{"formula": "gas-phase reaction TaCl4(OCH2CF3) → TaCl4 + OCH2CF3", "xc": "PBE0-D3(BJ)", "r(Ta-O), leaving ligand, reactant geometry [Å]": 1.866, "total Wiberg-Mayer bond order to the leaving ligand": 1.04, "reciprocal of the compliance constant of the bond that breaks [N/m]": 413, "Σq_Bader over the atoms of the leaving ligand, reactant state [e]": -0.53, "vertical electronic dissociation energy (unrelaxed fragments) [kJ/mol]": 467}